ordered CsAuSe0.5S2.5 in No. 5 by r²SCAN => conduction-band effective mass 0.62 m_0
Nb8Pd in Fmmm by GFN1-xTB (tight binding) => volume 18.5 Å^3/atom
Ti2Ta2CoAl7 in No. 44, (001) plane strained biaxially by -0.5% by SOGGA => DOS within ~0.4 eV of E_F 0.587 states/eV per atom, spin polarization ratio near the Fermi energy -2.23 %, maximum local spin moment 0.489 μ_B
Sc4NiPt2Pd in R-3m by mBEEF => volume 17.2 Å^3/atom
ZrSiC2 in R3m by r²SCAN (remark: doubtful) => direction-averaged hole mass m_h (harmonic mean) 2.565 m_0
Pb2TcO4 in No. 139 by DFT-LDA => DOS within ~0.2 eV of E_F 0.299 states/eV per atom
Cu9Hg2Ge in No. 123 by GGA-PBEsol (remark: without LO-TO splitting) => maximum zone-center phonon frequency (no LO-TO splitting) 221 cm-1
Fe5CoPt6 in No. 71 by GAM => DOS within ~0.4 eV of E_F 0.747 states/eV per atom, spin polarization ratio near the Fermi energy -61.08 %, maximum local spin moment 3.208 μ_B
IrCoRhAl4 in Amm2, -2% biaxial strain in the (001) plane by HSE => volume 13.6 Å^3/atom
AlGaSnBi2 in P42/mmc by GGA-PBEsol => formation energy 0.12 eV/atom
ordered Sc3Mg0.5Zn0.5O in No. 225 by PET-OMat-S (machine-learned potential) => volume 17.5 Å^3/atom
BiSbP2Te6 in No. 8, (100) plane strained biaxially by -1.5% by rev-vdW-DF2 => volume 30.0 Å^3/atom